First-principles data

1. La2TeSeH2 (space group P-6m2, #187): HSE theoretical min. direct gap 2.501 eV